AlGaInSbP4 [Pm]; LAK (remark: doubtful: it includes the strain energy of another functional's geometry); E_mix (ref. InGaAl2P4 and InGaSb2P4, both Amm2) 28.41 meV/atom